AK13 gives ZrCl4 in I-42m (at 8 GPa) a calculated smallest valence-to-conduction band gap at the same k-point of 4.496 eV.
HLE16 predicts that Mg2CuInS4 in I-42m has a calculated smallest valence-to-conduction band gap at the same k-point of 2.318 eV.
EV93 gives Ag2SiSe3 in P21/c a calculated smallest valence-to-conduction band gap at the same k-point of 1.343 eV.
DFT (r2SCAN) predicts that GeCu2O4 in Fddd (+2% biaxial strain in the (110) plane) has a calculated smallest valence-to-conduction band gap at the same k-point of 1.561 eV.
HISS gives Mg2C3 in Pnnm (+6.75% shear strain between [001] and [010]) a calculated smallest valence-to-conduction band gap at the same k-point of 3.884 eV.
WC gives RbNCO in R3m a calculated smallest valence-to-conduction band gap at the same k-point of 4.753 eV.
hybrid DFT (HSE06) predicts that Rb2CN2 in C2/m has a calculated smallest valence-to-conduction band gap at the same k-point of 4.175 eV.
M11 predicts that Ga6Se5S in P3m1 (+0.8% uniaxial strain along [1-100]) has a calculated smallest valence-to-conduction band gap at the same k-point of 6.137 eV.
M11 gives SrCaCdAsSb in Cmc21 (-2% uniaxial strain along [100]) a calculated smallest valence-to-conduction band gap at the same k-point of 5.462 eV.
DFT (r2SCAN) predicts that In2GaAlO6 in P-6m2 (at 5 GPa) has a calculated smallest valence-to-conduction band gap at the same k-point of 2.985 eV.
GLLB-SC predicts that ordered Sc0.5Al0.5N in P4/nmm (at 3 GPa) has a calculated smallest valence-to-conduction band gap at the same k-point of 1.580 eV.
PBE0 gives ordered PbS0.8Te0.2 in R-3m (+2% biaxial strain in the (11-20) plane) a calculated smallest valence-to-conduction band gap at the same k-point of 1.521 eV, a strain-induced change in total energy of 6.701 meV atom⁻¹ and an average in-plane stress (tensile positive) of 1.853 GPa.
hybrid DFT (HSE06) gives ordered Si0.3Ge0.7 in R3m a calculated smallest valence-to-conduction band gap at the same k-point of 1.086 eV and a hole eff. mass (directional harmonic avg.) of 0.124 mₑ.
rev-vdW-DF2 predicts that CsKNaSb in P-3m1 has a calculated smallest valence-to-conduction band gap at the same k-point of 0.372 eV.
hybrid DFT (HSE06) gives Ga2GeSe in I-42d (at 2 GPa) a calculated smallest valence-to-conduction band gap at the same k-point of 1.320 eV.
HSE03 predicts that ordered Mg0.5Cd0.5Se0.5S0.5 in Pmm2 has a calculated smallest valence-to-conduction band gap at the same k-point of 1.744 eV.
GW (G0W0 from PBEsol) predicts that AgGaSTe in I212121 (on the lattice of AgInSTe) has a calculated smallest valence-to-conduction band gap at the same k-point of 0.876 eV.
DFT (PBEsol) predicts that ordered NaBr0.5Cl0.5 in Cmmm has a calculated smallest valence-to-conduction band gap at the same k-point of 4.383 eV.
hybrid DFT (HSE06) gives ordered Mg0.6Zn0.4O in Immm (at 2 GPa) a calculated smallest valence-to-conduction band gap at the same k-point of 4.931 eV.
HISS predicts that Nb2O2IBr3 in P1 (+3% uniaxial strain along [010], other dimensions held) has a calculated smallest valence-to-conduction band gap at the same k-point of 2.294 eV.
SCAN+rVV10 gives MgZn4Se5 in R3m a calculated smallest valence-to-conduction band gap at the same k-point of 1.870 eV.
r²SCAN+SOC predicts that ordered ZnSe0.5Te0.5 in P3m1 has a calculated smallest valence-to-conduction band gap at the same k-point of 0.749 eV. In the lab, ZnSe0.5Te0.5 (alloy, F-43m) shows a band gap of 2.12 eV.
DD-r²SCANH predicts that ordered Ga0.2Al0.8N in Imm2 has a calculated smallest valence-to-conduction band gap at the same k-point of 5.338 eV.
LAK predicts that ordered GaP0.6As0.4 in I-4m2 has a calculated smallest valence-to-conduction band gap at the same k-point of 2.010 eV. Experiment gives GaP0.6As0.4 (alloy, F-43m) a smallest direct gap of 2.16 eV (polycrystal, 1e+17 carriers per cm³, 300 K, electroreflectance).